Calculations on AlBN2 (space group #115) ((110) plane strained biaxially by +1%) with optB88-vdW yield a calculated band gap of 3.24 eV.
With HSE06@PBE, we obtain for ZrSiC2 (space group #160) (+0.75% strain applied along the [0001] axis) a calculated band gap of 1.76 eV.
Calculations on AlSb with GW (G0W0@PBE) yield a calculated band gap of 1.64 eV. In the lab, it shows a band gap of 1.58 eV (sphalerite, 300 K, indirect).
With GGA-PBE, we obtain for NaCl-type BaS ((001) plane strained biaxially by -2%) a calculated band gap of 2.08 eV. Measurements on unstrained BaS (NaCl type, Fm-3m) find a band gap of 3.81 eV (single crystal, 2 K, indirect, X conduction band to Gamma valence band).
Calculations on MgHg2S3 (space group #119) with GGA-PBE yield a calculated band gap of 0.44 eV.
With HSE06@PBE, we obtain for cubic BaF2 (space group #225) (at 4 GPa) a calculated band gap of 9.17 eV. Experiment gives BaF2 (Fm-3m) at ambient pressure a band gap of 10.5 eV.
Calculations on CdPb3F8 (space group #221) with GGA-PBE yield a calculated band gap of 4.12 eV.
Calculations on antifluorite Rb2S (space group Fm-3m) (+0.8% biaxial strain in the (001) plane) with GGA-PBEsol yield a calculated band gap of 1.99 eV.